Computed values

We ran rev-vdW-DF2 on the reaction Ir(cod)(Cp)* + H* → Ir(cod)* + CpH* on Ir(100) (cod: 1,5-cyclooctadiene) (remark: this method missed its lab check; the path may rise further; only an estimate, as no saddle converged) and found that its activation energy E_a (reference: reactants adsorbed separately) is 0.41 eV.

We ran r2SCAN+rVV10//rev-vdW-DF2 on ZrCl4* + AlH2* → AlH2Cl* + ZrCl3* over Al-terminated ZrAl3(110) in the D0_23 structure (remark: the same calculation in rev-vdW-DF2 missed its lab check) and found that its activation energy E_a (reference: reactants adsorbed separately) is 0.51 eV.